Q: What does r2SCAN give for an O atom (bonded to 1 In and 2 Ga; 3.73 Å from the defect) at an O vacancy (charge 0; the missing O was bonded to 1 In and 2 Zn; nearest metals Zn at 1.6 Å, In at 1.8 Å, Zn at 2.1 Å, Zn at 3.8 Å and In at 4.0 Å) in low-density non-crystalline InGaZnO₄ (mass density 5.24 g/cm³) (remark: such values missed their lab check; a learned potential made the glass)?
A: The ¹⁷O quadrupolar coupling constant C_Q is 6.01 MHz and the ηQ is 0.20.